{"compound": "Bi2Te3-type indium(III) telluride", "method": "r²SCAN+rVV10", "density [g/cm³]": 6.57, "energy above competing phases [meV/atom]": 50, "cohesive energy [eV/atom]": 2.93, "states at Fermi level [per eV per atom]": 0.22, "observed": "In2Te3 (F-43m): cohesive energy 2.72 eV per atom (heats of formation); In2Te3 (fcc, F-43m): density 5.78 g/cm³"}
{"compound": "Ti3GaC4", "space_group": "Pm-3m", "method": "DFT-r2SCAN", "density [g/cm³]": 5.29, "energy above competing phases [meV/atom]": 421, "cohesive energy [eV/atom]": 6.23, "states at Fermi level [per eV per atom]": 0.26}
{"compound": "In4Co2Sc5", "space_group": "Pbam", "method": "DFT-r2SCAN", "density [g/cm³]": 6.13, "energy above competing phases [meV/atom]": 2, "cohesive energy [eV/atom]": 4.05, "states at Fermi level [per eV per atom]": 0.48}
{"compound": "PdIr2Sc4", "space_group": "R-3m", "method": "DFT-r2SCAN", "density [g/cm³]": 8.44, "energy above competing phases [meV/atom]": -16, "cohesive energy [eV/atom]": 5.90, "states at Fermi level [per eV per atom]": 0.51}
{"compound": "TlCu2Y2", "space_group": "Cmmm", "method": "DFT-r2SCAN", "density [g/cm³]": 7.84, "states at Fermi level [per eV per atom]": 0.74}
{"compound": "Mg4RbAs2P", "space_group": "P4/mmm", "method": "r²SCAN+rVV10", "density [g/cm³]": 3.02, "energy above competing phases [meV/atom]": 26, "cohesive energy [eV/atom]": 3.02}
{"compound": "MnFe8", "space_group": "R-3", "method": "DFT-r2SCAN", "density [g/cm³]": 7.65, "energy above competing phases [meV/atom]": 52, "cohesive energy [eV/atom]": 4.45, "states at Fermi level [per eV per atom]": 0.83}
{"compound": "Dy2VO5", "space_group": "Pnma", "method": "r²SCAN+U", "density [g/cm³]": 7.18, "energy above competing phases [meV/atom]": -5}